First-principles data

rock-salt TiN [Fm-3m], +3% uniaxial strain along [001], other dimensions held
functional: r2SCAN meta-GGA
lowest optical phonon at the zone centre (negative if imaginary): 433.3 cm⁻¹

trigonal GeSi₂ [#156], -3% uniaxial strain along [0001]
functional: Tersoff (force field)
energy relative to the unstrained cell: 9.909 meV/atom
uniaxial stress, positive in tension: -5.062 GPa

tetragonal Na₂Ti₂Sb₂O [#139]
functional: DFT-LDA
net magnetic moment: 0.00 μB/atom

rhombohedral AgCrSSe [#160]
functional: SCAN
hole mass (harmonic mean over directions): 0.530 m_e
largest spin moment on one atom: 3.030 μB

monoclinic BaPbTi₂O₆ [#6]
functional: DFT (PBEsol)
mean electron effective mass: 0.82 m_e

trigonal ScInAlN₃ [#156]
functional: DFT-LDA
mean electron effective mass: 0.52 m_e

tetragonal Hf₂SnSiO₈ [#119]
functional: LAK
remark: doubtful
hole mass (harmonic mean over directions): 3.633 m_e

orthorhombic IrPtO₄ [#65], +1% uniaxial strain along [100]
functional: MACE-MPA-0 (machine-learned potential)
energy relative to the unstrained cell: 0.946 meV/atom
uniaxial stress, positive in tension: 2.668 GPa

SnGe4SiN8 [Pm]
functional: DFT (PBEsol)
remark: doubtful
hole mass (harmonic mean over directions): 5.221 m_e

trigonal GeSi₇C₈ [#156]
functional: SevenNet-0 (machine-learned potential)
volume: 10.7 Å³/atom

cubic GeSi₇ [#215], -1.2% biaxial strain in the (001) plane
functional: GFN1-xTB (tight binding)
energy relative to the unstrained cell: 2.650 meV/atom
mean in-plane stress, positive in tension: -1.609 GPa

orthorhombic MnFePtNi [#65], at 1.5 GPa
functional: PET-OMat-S (machine-learned potential)
volume: 12.0 Å³/atom